| compound | case | method | remark | quadrupole coupling C_Q of ²H [MHz] | field-gradient asymmetry η |
|---|---|---|---|---|---|
| In-Zn-O in the amorphous phase (In:Zn at. ratio 1:3) | H atom (neighbours Zn at 1.74 Å (which has 3 O), Zn at 1.80 Å (4 O); nearest O at 2.66 and 2.77 Å) at an O vacancy holding one H (charge -1; as H on metal; the missing O was bonded to 1 In and 3 Zn; nearest metals Zn at 1.9 Å, Zn at 2.1 Å, Zn at 2.1 Å, In at 2.2 Å and Zn at 3.1 Å) | HSE06 on r2SCAN geometries | such values missed their lab check, which had only other elements; a learned potential made the glass; it may ionize in a larger cell; metals trap two of the electrons, and in HSE06 such forms are almost never as stable as charge +1 | 0.065 | 0.03 |